[LAK on r2SCAN geometries] a-InGaZnO4 (cooling rate 270 K/ps), O atom (bonded to 1 In, 1 Ga and 1 Zn; 3.29 Å from the defect) at an O vacancy holding one H (charge -1; as H on metal; the missing O was bonded to 2 In and 2 Zn; nearest metals Zn at 1.9 Å, In at 2.0 Å, In at 2.5 Å, Zn at 2.8 Å and In at 3.5 Å) (remark: such values missed their lab check; a learned potential made the glass; metals trap two of the electrons, and in HSE06 such forms are almost never as stable as charge +1; includes a lasting rearrangement of the glass): nuclear quadrupole coupling constant C_Q of ¹⁷O = 4.78 MHz